Computed values

Si3C (P-4m2), Sb substituting for Si (next to 4 Si), 8.33% Sb by revTPSS -> density of states N(E) averaged over approximately E_F ± 0.4 eV 0.157 states/eV per atom